Q: What does GGA-PBEsol give for a (0001) slab of vanadium disilicide (VSi2) (about 10 Å thick)?
A: The a is 4.537 Å, the unit-cell edge length b is 7.858 Å, the mean distance to the closest neighbouring atom is 2.467 Å and the out-of-plane distance between the outermost atoms is 8.524 Å.

Task: estimate the SevenNet-0 (machine-learned potential) result for the (010) surface of ZrTiO4 [Pc] (4.9 Å film).
Answer: E_surf 0.63 J/m²

Q: What does SevenNet-0 (machine-learned potential) give for Ge1 Ni1 Ru1 Si1 [P2_1/m, No. 11]?
A: The formation energy from the elements is -0.45 eV/atom.

Task: estimate the SevenNet-0 (machine-learned potential) result for the neutral O interstitial (O(i)) in L12 TiPd3 (32-atom cell, Ti-rich).
Answer: E_f -0.55 eV